Calculated properties

A vacant nitrogen site next to a boron dopant on a gallium site in GaN (gallium nitride) (charge +3, Cs symmetry, local vibrational mode: the highest of 9) was studied in r2SCAN, where its fractional contribution of the defect's boron atom to the kinetic energy of the mode equals 0.67, its mode kinetic energy fraction on N at 1.52 Å from the defect B atom (higher value of 2 such neighbors) equals 0.14, its mode kinetic energy fraction on N at 1.52 Å from the defect B atom (lower value of 2 such neighbors) equals 0.12 and its angle between the c axis and the displacement of the defect B atom equals 88 degrees.